[PBE+D3(BJ)] Heusler LiAg2Sn in Fm-3m, Cd substituting for Ag, 25% Cd: D(E) averaged from about 0.4 eV below to about 0.4 eV above EF = 0.220 states/eV per atom